At the HSE06 level, the beryllium-beryllium pair (Be(B)–Be(B)) in h-BN (at the measured lattice, charge -1, spin 1/2, about C2 symmetry, nucleus: B with 3 N at 1.41 to 1.47 Å, 2.86 Å from the atom with the most spin, mean of 2 alike) shows a nuclear quadrupole coupling constant of ¹¹B of 3.74 MHz, an asymmetry parameter η of 0.26, a Voronoi spin population of the atom of 0.004 electrons and a p-orbital spin population in the atom's PAW sphere of 0.002 electrons.
At the DD-PBE0 on HSE06 geometries level, B on Si's site next to a vacancy of Si in 3C-SiC (space group F-43m) (3C polytype, charge -1, spin 1, about Cs symmetry, nucleus: B with 4 C at 1.66 to 1.79 Å, part of the defect, 4.96 Å from the atom with the most spin) (remark: the ground state is unsure; may be spin-contaminated; the sign means little, as η is near 1) shows a nuclear quadrupole coupling constant of ¹¹B of -0.55 MHz.